Computed values

Q: What does PBEsol on rescaled r2SCAN geometries give for the substitutional In-Pd pair (both on Cu sites) in cubic Cu (copper) (space group Fm-3m) (separated by 3.53 Å, their lattice sites by 3.57 Å, 4 host atoms adjacent to both, 108-site supercell) (remark: the same calculation in r2SCAN missed its lab check on indium's pairs in Cu and Ag)?
A: The E_b (positive if bound) is 0.033 eV.